compound & space group & theory & formation energy [eV/atom] \\
\hline
HfZrCrN$_{3}$ & I4mm & BLYP & -1.50 \\
Ga$_{2}$TeS & R$\bar{3}$m & DFT-LDA & -0.36 \\
B$_{2}$NAs & P3m1 & DFT-LDA & 0.00 \\
Ga2AsSb & P3m1 & revPBE & -0.24 \\